Simulation summary

PBE+D3(BJ) predicts that ordered CdSe0.5Te0.5 (P3m1, No. 156) has a formation energy of -0.43 eV/atom. DFT (PBE) predicts that LuGaO3 (Imm2, No. 44) (remark: doubtful) has a formation energy of -2.55 eV/atom. DFT (PBE) predicts that MnCdTe2 (I-42d, No. 122) (remark: not the ground state) has a formation energy of -0.27 eV/atom. PBE+D3(BJ) predicts that PNbC2 (P6_3mc, No. 186) has a formation energy of 0.34 eV/atom. AM05 predicts that NbZr2HfS8 (Pmm2, No. 25) (remark: doubtful: it includes the strain energy of another functional's geometry) has a formation energy of -1.10 eV/atom. r²SCAN+D3(BJ) predicts that Ga7AlP2As6 (R3) has a formation energy of -0.32 eV/atom. PBE+U gives VAgYO4 (P4/nmm, No. 129) a formation energy of -2.52 eV/atom. PET-MAD-S 1.6+D3(BJ) (machine-learned potential) predicts that ordered AlTe0.5Se0.25S0.25 (P3m1, No. 156) has a formation energy of -0.63 eV/atom. PET-OMat-S (machine-learned potential) gives Pd2Co3Fe (P3m1, No. 156) a formation energy of 0.06 eV/atom. DFT (PBE) predicts that ordered CuAl0.5Ga0.5O2 (P-3m1, No. 164) has a formation energy of -1.66 eV/atom. PET-OMat-S+D3(BJ) (machine-learned potential) gives Al4N3P (P-6m2, No. 187) a formation energy of -0.13 eV/atom. MACE-MPA-0 (machine-learned potential) predicts that AuSb4 (Ccce, No. 68) has a formation energy of 0.08 eV/atom. DFT (PBEsol) predicts that GeSn2SSe2 (P3m1, No. 156) has a formation energy of -0.38 eV/atom. r²SCAN+D3(BJ) gives RePtW2S8 (P3m1, No. 156) (remark: doubtful: it includes the strain energy of another functional's geometry) a formation energy of -0.53 eV/atom. DFT (PBEsol) gives AlBiSc2O6 (R3, No. 146) a formation energy of -2.87 eV/atom. DFT (PBE) predicts that Ca2ZrPbO6 (P4/mmm) has a formation energy of -2.31 eV/atom. vdW-DF-C09 predicts that Na2InScF6 (Fm-3m) (remark: doubtful: it includes the strain energy of another functional's geometry) has a formation energy of -3.09 eV/atom. DFT (PBE) gives Sc8AlInN10 (P-1) a formation energy of -1.57 eV/atom. DFT (PBE) predicts that hexagonal antiperovskite Ba3NBi has a formation energy of -0.78 eV/atom. DFT (r2SCAN) gives WZrTe8 (P422, No. 89) (remark: doubtful: it includes the strain energy of another functional's geometry) a formation energy of -0.29 eV/atom. rev-vdW-DF2 predicts that SnZnO2 (P4/nmm, No. 129) has a formation energy of -1.30 eV/atom. DFT (r2SCAN) predicts that MnMoB4 (Pmmm, No. 47) (remark: doubtful: it includes the strain energy of another functional's geometry) has a formation energy of -0.27 eV/atom. DFT (PBEsol) predicts that Ga2InSb3 (P3m1, No. 156) has a formation energy of -0.08 eV/atom. rSCAN predicts that Sn2Cu5Ag (Pm, No. 6) (remark: doubtful: it includes the strain energy of another functional's geometry) has a formation energy of 0.08 eV/atom. Experimentally, CoSi2 (Fm-3m) has a formation enthalpy of -100 kJ/mol. DFT (PBEsol) gives fluorite-type CoSi2 a formation energy of -0.58 eV/atom. MACE-MPA-0 (machine-learned potential) predicts that Ni2PtPd (Cmmm, No. 65) has a formation energy of -0.05 eV/atom. DFT (PBE) gives Al2RuCo (Fm-3m, No. 225) a formation energy of -0.63 eV/atom. DFT-LDA predicts that Hg2CdSe3 (Cm, No. 8) (remark: doubtful: it includes the strain energy of another functional's geometry) has a formation energy of -0.29 eV/atom. DFT (PBE) predicts that SbNbF8 (C2/m, No. 12) (remark: doubtful: it includes the strain energy of another functional's geometry) has a formation energy of -2.58 eV/atom. SevenNet-l3i5 (machine-learned potential) predicts that YGe2NbO8 (I-4, No. 82) has a formation energy of -2.28 eV/atom. PET-OMat-S (machine-learned potential) gives Pb2Ni (Pnnm, No. 58) a formation energy of 0.08 eV/atom. PET-OMat-S (machine-learned potential) gives W5Mo3 (R32) a formation energy of 0.10 eV/atom.